First-principles data

At the transition-state theory on rev-vdW-DF2//r²SCAN+rVV10 (no better than guessing on published processes) level, the initial uptake of bis(ethylcyclopentadienyl)ruthenium after the inhibitor butylphosphonic acid (100 Pa; a full layer wherever it stays) on clean Mo(110) vs. methylated amorphous SiO<sub>2</sub> as a proxy for SiOCH, with Si-CH<sub>3</sub> and OH densities of 2.8 and 1.4 nm⁻² (precursor at 10 Pa) (remark: this method missed its lab check on sticking probabilities; first steps on ideal surfaces, not a film's selectivity; one patch of a glass that a learned potential made; the slab may have a lower form; this approach missed its lab check on selectivity; uptake on Mo(110) may be too low) shows a log10 of the relative uptake rate on Mo(110) versus SiOCH at 150 °C of -76.6 and a log10 of the relative uptake rate on Mo(110) versus SiOCH at 250 °C of -62.2.